CaS$_{2}$Y (P4/mmm) by GGA-PBEsol => lowest optical phonon at the zone centre (negative if imaginary) 122.1 cm⁻¹
Co$_{2}$PtW (I$\bar{4}$m2) by GGA-PBEsol => lowest optical phonon at the zone centre (negative if imaginary) 148.5 cm⁻¹
Ag$_{2}$AuPt (C2/m) by PET-MAD-S 1.6 (machine-learned potential) => lowest optical phonon at the zone centre (negative if imaginary) 60.73 cm⁻¹
HfMoN$_{2}$ (P$\bar{6}$m2) by GGA-PBEsol => lowest optical phonon at the zone centre (negative if imaginary) 155.0 cm⁻¹
Cd4ZnS5 (R3m) by Stillinger-Weber (force field) => lowest optical phonon at the zone centre (negative if imaginary) 51.63 cm⁻¹
PbMn2Br6 (C2/m) by SevenNet-0+D3(BJ) (machine-learned potential) => lowest optical phonon at the zone centre (negative if imaginary) 23.81 cm⁻¹
Hf$_{2}$NiTa (P4/mmm) by GGA-PBEsol => lowest optical phonon at the zone centre (negative if imaginary) 91.50 cm⁻¹
Ag$_{5}$Cu$_{2}$ (I4/mmm) by GGA-PBEsol => lowest optical phonon at the zone centre (negative if imaginary) 56.97 cm⁻¹
Cu$_{13}$Pt$_{2}$ (P$\bar{1}$) by PET-OMAD-S (machine-learned potential) => lowest optical phonon at the zone centre (negative if imaginary) 88.34 cm⁻¹
Al$_{5}$CoNi$_{2}$Ru$_{2}$ (P4/mmm) by SevenNet-l3i5 (machine-learned potential) => lowest optical phonon at the zone centre (negative if imaginary) 67.21 cm⁻¹
AlCdCuS$_{3}$ (Cm) by PET-OMAD-S (machine-learned potential) => lowest optical phonon at the zone centre (negative if imaginary) 57.86 cm⁻¹
Ca$_{2}$I$_{6}$Pb (P$\bar{3}$1m) by DFT-LDA => lowest optical phonon at the zone centre (negative if imaginary) 20.89 cm⁻¹